Calculated properties

[HSE06] scheelite-type SrMoO4 in I41/a, Ru substituting for Sr, 1 in 4: computed E_LUMO − E_HOMO = 2.551 eV, total spin moment per cell = 4 μ_B, highest spin moment of any atom = 3.342 μ_B
[rev-vdW-DF2] monoclinic ordered MoS1.2Se0.8 in Cm, neutral sulfur-on-molybdenum antisite (next to 5 S and 1 Se), 30-atom cell: computed E_LUMO − E_HOMO = 0.187 eV
[HSE06] zinc-blende HgSe, selenium-site tin, 12.5% Sn: computed E_LUMO − E_HOMO = 0.000 eV
[SCAN] triclinic HfH2Se2 in P-1, neutral vacant selenium site, 35-atom cell: computed E_LUMO − E_HOMO = 0.000 eV
[HSE06] B2 BeTi, neutral vacant titanium site, 64-atom cell: computed E_LUMO − E_HOMO = 0.000 eV
[LDA] trigonal In5AlP2As4 in P3m1: computed E_LUMO − E_HOMO = 0.000 eV
[r²SCAN] cubic Mn2CoAl in F-43m, cobalt-site palladium, 1 in 8: computed E_LUMO − E_HOMO = 0.000 eV
[WC] orthorhombic Ag2O3 in Fdd2, silver-site molybdenum, 1 in 12: computed E_LUMO − E_HOMO = 0.000 eV
[HISS+SOC] Pb4SnSe5 in R-3m: computed E_LUMO − E_HOMO = 0.056 eV
[HSE06] α-UO3 in P-3m1, neutral vacant uranium site, 36-atom cell: computed E_LUMO − E_HOMO = 2.296 eV, total spin moment per cell = 6 μ_B, highest spin moment of any atom = 0.640 μ_B
[r²SCAN] Pb4Sn4Se2SbTe5 in Cm, close pair: computed E_LUMO − E_HOMO = 0.000 eV
[HISS] tetragonal ordered Ga0.8Al0.2P0.8As0.2 in I-4m2, neutral aluminum-on-phosphorus antisite (next to 2 Al and 2 Ga), 50-atom cell: computed E_LUMO − E_HOMO = 0.747 eV, total spin moment per cell = 2 μ_B, highest spin moment of any atom = 0.307 μ_B
[r²SCAN] CdZn7SeTe7 in Pm, neutral Zn-on-Te antisite (site 6 of 7), 32-atom cell: computed E_LUMO − E_HOMO = 0.083 eV
[LDA] trigonal ordered Sn0.25Si0.25Ge0.5 in P3m1, tin-site antimony (site 1 of 4), 1 in 12: computed E_LUMO − E_HOMO = 0.000 eV
[GGA-PBEsol] chalcopyrite-type CuPN2, copper-site ruthenium, 1 in 8: computed E_LUMO − E_HOMO = 0.000 eV
[SCAN0] monoclinic Zn3Mo2O9 in P21/m, molybdenum-site vanadium (site 1 of 2), 1 in 4: computed E_LUMO − E_HOMO = 0.000 eV
[GGA-PBEsol] pyrite-type GeN2 in Pa-3, Mg substituting for Ge, 25% Mg: computed E_LUMO − E_HOMO = 0.000 eV
[r²SCAN+rVV10+SOC] Ag2ZnSnS2Te2 in Fmm2, Al substituting for Sn, 1 in 4: computed E_LUMO − E_HOMO = 0.000 eV
[HSE06] chalcopyrite CdSiAs2, cadmium-site rhodium, 1 in 8: computed E_LUMO − E_HOMO = 0.000 eV
[LDA] chalcopyrite ZnGeAs2 in I-42d, arsenic-site chlorine, 1 in 16: computed E_LUMO − E_HOMO = 0.000 eV
[HSE06] Ga3Al3N4P2 in P-4m2, Se substituting for P, 1 in 8: computed E_LUMO − E_HOMO = 0.000 eV
[r²SCAN+rVV10] monoclinic ordered MoS0.25Se0.25Te1.5 in Cm, neutral tellurium-on-molybdenum antisite (site 3 of 4), 24-atom cell: computed E_LUMO − E_HOMO = 0.000 eV
[M06-SX] trigonal Hg3SeTe2 in P3m1: computed E_LUMO − E_HOMO = 0.109 eV
[B1WC] tetragonal Ag2ZnGeTe4 in I-4: computed E_LUMO − E_HOMO = 0.806 eV
[HSE06] orthorhombic In2Ga4AlSb7 in Imm2, antimony-site tin (next to 1 Ga and 3 In), 1 in 14 (remark: doubtful: the cell isn't fully relaxed): computed E_LUMO − E_HOMO = 0.000 eV
[r²SCAN] monoclinic ordered In0.6Ga0.4Sb in Cm: computed E_LUMO − E_HOMO = 0.035 eV
[GGA-PBEsol] stannite Cu2HgGeS4 in I-42m, copper-site palladium, 1 in 8: computed E_LUMO − E_HOMO = 0.000 eV
[HSE06] triclinic ordered Sn0.4375Si0.0625Ge0.5 in P1, neutral vacant germanium site (site 2 of 8), 32-atom cell: computed E_LUMO − E_HOMO = 0.000 eV
[r²SCAN] SrW2O6 in C2/m, neutral O vacancy (site 1 of 2), 27-atom cell: computed E_LUMO − E_HOMO = 0.712 eV
[r²SCAN+D3(BJ)-ATM] In2Al2AsSb3 in Cm: computed E_LUMO − E_HOMO = 0.000 eV
[rVV10] rock-salt YN in Fm-3m, Au substituting for Y, 1 in 16: computed E_LUMO − E_HOMO = 0.000 eV
[r²SCAN] tetragonal Ga2AsBi in I-42d: computed E_LUMO − E_HOMO = 0.000 eV